Computed values

r2SCAN meta-GGA gives the (041) face of Al4CoSr in Cmcm (no spin) (remark: perhaps lowered by a distortion) a surface energy σ of 0.97 J/m2.

r2SCAN meta-GGA gives the (11-21) face of Al2Se3 in P61 (remark: perhaps lowered by a distortion) a surface energy σ of 0.53 J/m2.

r2SCAN+U predicts that the (010) face of RhNi15Mg8O24 in Cmm2 has a surface energy σ of 1.01 J/m2.

r2SCAN meta-GGA predicts that the (100) surface of Ba3Y2Si3O12 in Ia-3d (remark: may be polar) has a surface energy σ of 1.53 J/m2.

r2SCAN+U+rVV10 gives the (0001) face of NiSiF6 in R-3 a surface energy σ of 0.92 J/m2.

r2SCAN+rVV10 predicts that the (100) face of Ba3CuP8F48 in Amm2 has a surface energy σ of 0.16 J/m2.

r2SCAN meta-GGA predicts that the (001) face of SnHfO4 in P21212 has a surface energy σ of 1.52 J/m2.

r2SCAN meta-GGA gives the (100) face of Ta2BeBi2O9 in Cc a surface energy σ of 0.65 J/m2.

r2SCAN meta-GGA gives the (140) face of SnCaO3 in Pnma a surface energy σ of 1.51 J/m2.

GGA-PBEsol predicts that the (10-1) face of Nb4ZnCd3O14 in C2 (remark: may be polar) has a surface energy σ of 0.94 J/m2.

r2SCAN meta-GGA gives the (322) face of InCuSi4P4 in P1 (remark: may be polar) a surface energy σ of 1.06 J/m2.

GGA-PBEsol gives the (110) face of BiRu4Ti2Sc in I4/mmm a surface energy σ of 1.96 J/m2.